Compound & Space group & Case & Method & Remark & Result \\
\hline
Cu3AgCd2Ge2S4Se4 & C2 & - & r²SCAN & - & hole mass (harmonic mean over directions) 0.297 m_e; energy of mixing from Cu2CdGeS2Se2 and Ag2CdGeS2Se2 in the Fmm2 structure 4.839 meV/atom \\
ReRb$_2$Br$_6$ & No. 225 & neutral Re vacancy defect (Vac$_\text{Re}$), 36-atom cell & HSE06+SOC & not the ground state; doubtful: the moment doesn't fit the electron count, so bands are partly filled on this k-mesh & calculated widest gap near the Fermi level 1.410 eV; net spin moment of the cell 11.51 μB; largest spin moment on one atom 2.489 μB; largest orbital moment on one atom, in size 0.215 μB \\
Cd$_8$SeS$_3$Te$_4$ & No. 6 & - & GGA-PBEsol & - & mean distance from Se to its 4 nearest neighbours 2.668 Å; mean distance from S to its 4 nearest neighbours 2.585 Å \\
BiTi$_3$ & No. 223 & Si at the Bi position (Si$_\text{Bi}$), 1 in 8 & r2SCAN-L & - & substitution energy -1.4 eV \\